r²SCAN predicts that Co2H (Pnnm, no. 58) has a density of 8.49 g/cc, an atomisation energy per atom of 3.86 eV atom⁻¹ and a Fermi-level density of states of 0.514 per eV per atom.

r²SCAN predicts that ThRhIn (Pnma, no. 62) has a density of 10.99 g/cc, an energy above the convex hull of competing phases of 11 meV/atom, an atomisation energy per atom of 5.44 eV atom⁻¹ and a Fermi-level density of states of 0.53 per eV per atom.

GGA-PBE gives Zr2Os3Si (P63/mmc, no. 194) (without spin polarization) a density of 13.15 g/cc, an atomisation energy per atom of 7.53 eV atom⁻¹ and a Fermi-level density of states of 1.09 per eV per atom.

GGA-PBE predicts that Gd3S5 (P1, no. 1) has a density of 5.86 g/cc and an atomisation energy per atom of 5.23 eV atom⁻¹.

r2SCAN+rVV10 predicts that PtBiSb (P213) has a density of 12.11 g/cc, an energy above the convex hull of competing phases of 10 meV/atom, an atomisation energy per atom of 4.21 eV atom⁻¹ and a Fermi-level density of states of 0.17 per eV per atom.

r2SCAN+rVV10 predicts that In2Th3I14 (C2, no. 5) has a density of 5.76 g/cc, an energy above the convex hull of competing phases of 62 meV/atom and an atomisation energy per atom of 3.50 eV atom⁻¹.

r²SCAN predicts that 2H-NaTaS2 has a density of 6.30 g/cc, an energy above the convex hull of competing phases of -44 meV/atom and an atomisation energy per atom of 5.11 eV atom⁻¹.

r2SCAN+rVV10 predicts that FeCl3 (P-1) has a density of 2.98 g/cc, an energy above the convex hull of competing phases of 46 meV/atom and an atomisation energy per atom of 3.32 eV atom⁻¹. Experimentally, FeCl3 (R-3) has a cohesive energy of 1180.8 kJ/mol (standard enthalpy of atomisation at 298 K). Experimentally, FeCl3 (hexagonal, R-3) has a density of 2.9 g/cm³ (298 K).

r²SCAN gives La3Th4Pt3 (P63mc, no. 186) a density of 10.97 g/cc, an energy above the convex hull of competing phases of 21 meV/atom, an atomisation energy per atom of 6.06 eV atom⁻¹ and a Fermi-level density of states of 0.99 per eV per atom.

GGA-PBE gives KMnMoF6 (F-43m, no. 216) a density of 3.44 g/cc, an energy above the convex hull of competing phases of 56 meV/atom and an atomisation energy per atom of 4.42 eV atom⁻¹.

r2SCAN+rVV10 predicts that PON (C2/m) has a density of 2.31 g/cc, an energy above the convex hull of competing phases of 48 meV/atom and an atomisation energy per atom of 5.01 eV atom⁻¹.

r²SCAN predicts that MgVO3 (Pnma, no. 62) has a density of 3.60 g/cc, an energy above the convex hull of competing phases of 23 meV/atom and an atomisation energy per atom of 5.77 eV atom⁻¹.

r2SCAN+U predicts that LiVSi2O6 (Pbcn, no. 60) has a density of 3.36 g/cc and an energy above the convex hull of competing phases of -13 meV/atom.

r²SCAN predicts that BaMgNH (P4/nmm, no. 129) has a density of 4.43 g/cc, an energy above the convex hull of competing phases of 94 meV/atom and an atomisation energy per atom of 3.39 eV atom⁻¹.

r²SCAN gives Ca4OF6 (P42/nmc) a density of 3.05 g/cc, an energy above the convex hull of competing phases of 26 meV/atom and an atomisation energy per atom of 5.53 eV atom⁻¹.

GGA-PBE predicts that Ta5ReOs4 (R-3m, no. 166) (without spin polarization) has a density of 18.92 g/cc, an atomisation energy per atom of 8.47 eV atom⁻¹ and a Fermi-level density of states of 0.84 per eV per atom.